DFT results

crystal	case	functional	remark	result
the reaction MoI2* → MoI* + I* on Mo(110)	-	r2SCAN+rVV10//rev-vdW-DF2	the same calculation in rev-vdW-DF2 missed its lab check; a bond is so stretched that an adsorbate may be little more than its pieces	intrinsic activation energy of the surface step, from the adsorbed reactant 0.41 eV
SiCl3 adsorbed on Si-terminated ZrSi2(021) (axes c < a < b)	-	rev-vdW-DF2	-	net QTAIM charge on the adsorbate -0.49 e; ΔΦ upon adsorption (1 adsorbate per 0.92 nm²) 0.02 eV; highest harmonic wavenumber of the adsorbate 534 1/cm
amorphous InGaZnO_x (In/Ga/Zn molar ratio 1/3/2)	O atom (bonded to 1 In and 2 Ga at 1.85 to 2.21 Å), pristine, quenched model 2	LAK on r2SCAN geometries	such values missed their lab check; a learned potential made the glass	electric quadrupole coupling constant C_Q of the O-17 nucleus 4.98 MHz
free pair of neutral fluorine and molybdenum atoms	lowest-energy state found, zero impact parameter, as a function of c.m. collision energy	scalar-relativistic Hartree-Fock	not checked against measurements	closest-approach distance at 1 eV 1.511 Å; closest-approach distance at 3 eV 1.449 Å; closest-approach distance at 10 eV 1.309 Å; closest-approach distance at 30 eV 1.102 Å; closest-approach distance at 100 eV 0.857 Å; closest-approach distance at 300 eV 0.660 Å